amorphous phase of In-Ga-Zn-O with 1:1:2 cation stoichiometry, Ga atom (bonded to 4 O at 1.81 to 1.93 Å), quenched, defect-free, sample ID 3; DFT-r2SCAN (remark: such values missed their lab check; a learned potential made the glass); nuclear quadrupole coupling constant C_Q of ⁷¹Ga 19.8 MHz; electric-field-gradient (EFG) asymmetry η 0.50
CO2 adsorption on chlorinated monoclinic HfO2(-111) bearing 2.3 μ1-Cl and 6.9 μ2-Cl per nm², non-dissociative adsorption, θ = 0.76 nm⁻²; RPBE-D3//r2SCAN+rVV10 (remark: not checked against measurements); adsorption energy (negative if bound) -0.20 eV
isolated slab with 8 metal-atom layers built from bulk ferroelectric Pca21 ZrO2 in the (001) orientation, polar axis [001], no adsorbates, faces labeled by the initial (as-cut) polarization direction; r2SCAN+rVV10 (remark: not checked against measurements); parent-crystal ΔE vs. bulk monoclinic (P21/c) 34.8 meV per cation
MgO (Fm-3m), Sn on Mg's site, neutral, 1e20 defects/cm³; HSE06 (partly with r2SCAN force constants) + T-matrix and Boltzmann transport (remark: the same calculation in r2SCAN missed its lab check); mean inverse phonon lifetime at 2 THz from the defect mass difference alone 2.3 ns⁻¹; mean inverse phonon lifetime at 3 THz from the defect mass difference alone 29 ns⁻¹; mean inverse phonon lifetime at 4 THz from the defect mass difference alone 370 ns⁻¹; mean inverse phonon lifetime at 6 THz from the defect mass difference alone 70 ns⁻¹; mean inverse phonon lifetime at 8 THz from the defect mass difference alone 29 ns⁻¹; mean inverse phonon lifetime at 12 THz from the defect mass difference alone 21 ns⁻¹
amorphous Si3N4 with 4.3 NH2 and 4.3 NH per nm², reaction N-H* + Ru(tmm)(CO)3 → N-Ru(CO)3(tmm·H)* (Ru(tmm)(CO)3 = tricarbonyl(trimethylenemethane)ruthenium), 1.16 nm² cell, gas at 10 Pa; transition-state theory on ωB97M-V//r2SCAN+rVV10 (remark: r2SCAN+rVV10 missed its lab check on sticking probabilities; its edge-sharing tetrahedra may be unusually reactive; one patch of a glass that a learned potential made; the adsorbed and transition states count from slightly different forms of the surface; the reference surface relaxed to a lower form; the saddle may be that of another motion; the slab has a lower form; with estimated vibrations); k_B T² d ln k/dT for the reaction from the adsorbed state at 250 °C 1.24 eV; log10[k(250 °C)/s⁻¹] for the adsorbed precursor state reacting 0.7; log10(r_fwd / s⁻¹) per site at 250 °C, reverse reaction neglected -6.3
wz-GaN with a cation-site In concentration of 8.33%, (0001) film, biaxial strain ε = -3%, one quasi-random cation arrangement in a Ga44In4N48 cell; DFT (LDA) (remark: the same calculation in r2SCAN+rVV10 missed its lab check); ε_∞,⊥ 5.61; optical dielectric constant along the c-axis 6.07
hydrogen abstraction from NH3* by acac*, yielding NH2* and Hacac*, on Pt(111), Hacac: acetylacetone (enol), acac: acetylacetonate; harmonic transition-state theory on optB88-vdW//rev-vdW-DF2 (remark: the same calculation in rev-vdW-DF2 missed its lab check on barriers; the barrier may be too low, as DFT didn't follow the whole path); log10 k_fwd (s⁻¹ per site, unit coverages) at 200 °C 2.9; log10 k_fwd (s⁻¹ per site, unit coverages) at 300 °C 4.5; log10 k_fwd (s⁻¹ per site, unit coverages) at 400 °C 5.7; log₁₀(k_−1/s⁻¹), reverse step, per site with θ = 1 for each reacting adsorbate, T = 300 °C 8.7
dissociative electron capture by gaseous AlH(OH)2 to form the AlH(OH)⁻ anion and neutral OH; B2GP-PLYP-D3(BJ)//ωB97X-D3(BJ) (remark: not checked against measurements); 0 K thermochemical limit for the reaction 4.58 eV
interstitial N at the Σ7 (321)[-111] symmetric tilt grain boundary in CsCl-type NiAl, segregant areal density 1.09 nm^-2; LAK + Landauer transport (remark: the same calculation in r2SCAN missed its lab check on pure metals' clean boundaries; may not be converged); Δγ_GB (specific resistance change from the clean GB) 0.143 fΩ m²; Sharvin-corrected specific resistance 0.934 fΩ m²; average reflection probability R 49.3 %; G/A (Landauer) 0.5283 ×10¹⁵ S/m²
tmeda adsorbed on Si-terminated CoSi2(111), tmeda: tetramethylethylenediamine; detailed balance with unit sticking on optB88-vdW//rev-vdW-DF2 (remark: the same calculation in rev-vdW-DF2 missed its lab check on binding energies); log10 of the thermal desorption rate constant k_des in s⁻¹ at 200 °C 2.4; log10 of the thermal desorption rate constant k_des in s⁻¹ at 300 °C 5.2; log10 of the thermal desorption rate constant k_des in s⁻¹ at 400 °C 7.2
In at the coincidence interface of Cu(111) with Ru(0001), most stable site, one solute atom per 0.72 nm², matched at 13:12 surface cells, rotated by 16.1°, Ru strained by -2.7% and -2.7%; DFT-r2SCAN (remark: an idealized interface, with no sites tried inside the Ru); nearest Cu neighbour distance from the In solute 2.51 Å; nearest Ru neighbour distance from the In solute 2.67 Å; Bader charge of the In solute 0.45 e; Voronoi volume of the In solute 13.3 Å^3
amorphous InGaZnO4, O atom (bonded to 1 In, 1 Ga and 1 Zn; 3.04 Å from the defect) at an O vacancy holding two H (charge 0; as two H on metals; the missing O was bonded to 1 In, 1 Ga and 1 Zn; nearest metals Ga at 1.9 Å, Zn at 2.3 Å, In at 2.5 Å, Ga at 2.8 Å and Ga at 3.1 Å); LAK on r2SCAN geometries (remark: such values missed their lab check; a learned potential made the glass; includes a lasting rearrangement of the glass); NQCC C_Q for ¹⁷O 4.86 MHz
monoclinic P21/c ZrO2 doped with 6.25% Ce on the cation sites, lattice-matched to the polar phase's (111) plane under +1% biaxial strain, own minimum-energy orientation, cation disorder from a single Zr30Ce2O64 SQS; DFT-PBEsol (remark: not checked against measurements); smallest pseudocubic lattice constant 4.968 Å; length of the middle pseudocubic axis 5.110 Å; largest pseudocubic lattice parameter 5.332 Å
clean Mo(110), reaction HfCl4 → HfCl3* + Cl* at a full inhibitor layer of butanal (bound by butanal → C4H7O* + ½ H2; 5.9 per nm²), 1.54 nm² supercell; rev-vdW-DF2//r2SCAN+rVV10 (remark: not checked against measurements; includes a rearrangement of the surface; the top may be a constrained point on the way into the layer); E_TS − E(separated reactants) 0.53 eV; ΔE_TS, inhibited minus uninhibited surface, each at its best site 3.37 eV
Co (Fm-3m, No. 225), free-standing 0.73 nm diameter [100] nanowire, longitudinal transport at 300 K, 14 atoms per period; RPBE on rescaled PBEsol geometries (remark: not checked against measurements); ballistic Landauer conductance 4.93 G₀; specific ballistic conductance G_b/A 0.865 ×10¹⁵ S/m²; ballistic conductance per unit area relative to bulk 0.526; σ/σ_bulk (same constant τ) 0.593; majority-spin fraction of the ballistic conductance 42 %
(Zn, Si)-codoped w-GaN with Zn on 16.7% and Si on 16.7% of cation sites, (0001) film, biaxial strain ε = +2%, one quasi-random cation arrangement in a Ga32Zn8Si8N48 cell; DFT-r2SCAN (remark: not checked against measurements); thickness-mode electromechanical coupling coefficient kt² 2.5 %
α-cristobalite SiO2(101) with 4.9 single silanols per nm², reaction O-Ru(EtCp)* + O3 → O-Ru(EtCpO3)* (oxidant's insertion; following O-H* + Ru(EtCp)(dmpd) → O-Ru(EtCp)* + Hdmpd; the grafted Ru is bonded to one O and one OH of the surface; dmpd = 2,4-dimethylpentadienyl), 1.63 nm² cell; r2SCAN+rVV10 (remark: not checked against measurements); product energy referenced to the separated reactants -1.41 eV
HfCp(NMe2)3 adsorbed on bare rutile TiO2(110), coverage 0.87 per nm², reacted: split into HfC9H17N2 (on O and Ti) and C2H6N (on Ti), 1 Hf-N bond opened; RPBE-D3//r2SCAN+rVV10 (remark: not checked against measurements; depends on the slab's thickness; other products may be lower); reactive adsorption energy from the gas (negative if exothermic) -2.52 eV
exit-channel complex of the gas-phase NbI5 + AlH(CH3)2 → NbHI4 + Al(CH3)2I ligand exchange, spin multiplicity 1; ωB97X-D3(BJ); separation of the aluminum and iodine atoms between which the reaction forms a bond 2.64 Å; Mayer bond order of the Al–I bond formed in the reaction 0.61
native cobalt oxide, modelled as wurtzite CoO(0001) with 5.7 bridging OH/nm², reaction O-H* + MoOF4 → O-MoF4(OH)*, 1.40 nm² supercell; HSE06-D3(BJ)//r2SCAN+rVV10 (remark: r2SCAN+rVV10 missed its lab check on barriers; a higher saddle may lie on the way; other bonds change too); E_TS − E(separated reactants) -1.15 eV
clean C54 TiSi2(001) surface, surface Si atom (bonded to 3 Si and 4 Ti, and to C of the adsorbate; 0.2 Å above the adsorbate-free surface's top heavy atom) beside intact adsorbed acetylacetone (enol), at a coverage of 0.64/nm²; r2SCAN+rVV10 (remark: the thin slab distorts; the surface is metastable, as it has a lower form); shortest Si–Si bond length 2.54 Å; longest Si–Si bond length 2.61 Å; minimum bond distance r_min(Si–Ti) 2.62 Å; Si-Ti bond length (max) 2.87 Å; silicon–carbon bond distance to the adsorbate 2.00 Å
amorphous phase of In-Ga-Zn-O with 1:3:6 cation stoichiometry, O atom (bonded to 1 In, 1 Ga and 2 Zn at 1.85 to 2.35 Å), quenched, defect-free, sample ID 1; HSE06 on r2SCAN geometries (remark: such values missed their lab check; a learned potential made the glass); NQCC C_Q for ¹⁷O -2.84 MHz
zinc-blende ZnSe (F-43m), interstitial Mg; DFT-r2SCAN; nearest-neighbour Mg–Se distance, charge state +2 2.48 Å
initially clean Ru(0001) after adsorption of 15.9 N atoms per nm², reaction 1/2 N2(g) → N(surface), 0.76 nm² surface cell; r2SCAN+rVV10 (remark: this method missed its lab check; a rebuilt layer, which a real surface needn't reach); coverage-averaged reaction energy, 0 → this coverage -0.17 eV; average ΔE of reaction over the coverage range from 11.9 per nm² to the present coverage 0.47 eV
Au (Fm-3m, No. 225), Mo_Au; RPBE; μ_Mo of the defect atom (local, > 0 if aligned with the cell moment) 2.21 μB
the intermediate in the aqueous cleavage of the Si-C bond of Si(OH)F2-CH2SiH3 (a cluster model of SiC or SiCO) by OH⁻, 3 further explicit waters, etchant at 1 mol/L, associative path; at this point: adduct; B3LYP-D4/C-PCM; Si–C distance to the leaving group 1.876 Å
gaseous ZrCl3I, name: trichloroiodozirconium; PBE0-D3(BJ)//ωB97X-D3(BJ) (remark: not checked against measurements; probably a little low, as the bonds to iodine come out too short); EA (vertical) 1.29 eV; VDE of the anion 2.18 eV
the gas-phase dissociative ionization e⁻ + TiI → Ti⁺ + I + 2 e⁻; r2SCAN-D4//ωB97X-D3(BJ) (remark: not checked against measurements; includes a large, rough spin-orbit shift); 0 K thermochemical limit for the reaction 9.86 eV
β-Ga2O3(001) slab in vacuum (6 cation layers, bulk space group C2/m), indexed on a 12.2 × 3.0 × 5.8 Å cell, 2×1 cell, with 1 × (3 O replaced by 2 N) on each face per 37 Å² cell; one-shot HSE06 on r2SCAN+rVV10 orbitals and geometries (remark: not checked against measurements); E_surf (mean of both faces, relative to the crystal and free NH3 and H2O at 0 K) 2.64 J/m²; energy relative to the bulk β (C2/m) phase and free NH3 and H2O at 0 K 512.3 meV per cation; E_sub per 2 N replacing 3 O (bare film reference, NH3 source, H2O by-product, negative if favorable) 2.784 eV; ΔIP vs. bare film (bulk VBM reference, mean of both surfaces) -1.35 eV
MoO(NH)Cl4* + H* → MoO(NH)Cl3* + HCl* on the Mo/N-terminated β-Mo2N(001) surface; RPBE//rev-vdW-DF2 (remark: this method puts whole depositions too far uphill); ΔE_rxn (species adsorbed separately) -1.15 eV
wurtzite GaN with Li on 12.5% of the cation sites and Nb on 12.5% of the cation sites, stress-free, one quasi-random Ga36Li6Nb6N48 cell, single domain; r2SCAN+rVV10 (remark: not checked against measurements; the gap is narrow, which makes responses unsure); elastic constant C11 278 GPa; elastic constant C12 127 GPa; elastic constant C13 89 GPa; elastic constant C33 235 GPa; elastic constant C44 79 GPa
polar o-ZrO2 with 9.38% of the cations replaced by Sr and 4.69% of the O sites left vacant as compensation, 0 GPa, Zr29Sr3O61 quasirandom supercell, single configuration, single domain, 1-axis on the long axis, 3-axis on the polarization vector as defined from cubic fluorite; r2SCAN+rVV10 (remark: not checked against measurements); piezoelectric stress constant e33 -1.24 C/m²; piezoelectric stress constant e31 0.08 C/m²; piezoelectric stress constant e32 -1.08 C/m²; piezoelectric stress constant e15 0.30 C/m²; piezoelectric stress constant e24 0.75 C/m²